Task: estimate the rev-vdW-DF2 result for Pd6GeSi2 (No. 174) (remark: doubtful: it includes the strain energy of another functional's geometry).
Answer: E_f -0.6 eV/atom